Formula & Symmetry & System & Method & O–Hf bond length at the defect [Å] \\
\hline
cubic O$_{3}$Y$_{2}$ & Ia$\bar{3}$, #206 & ($\mathrm{Hf_{Y}}$ + $\mathrm{O_{i}}$) complex, charge -2, C1 symmetry & PBEsol at r²SCAN's lattice & 2.072 \\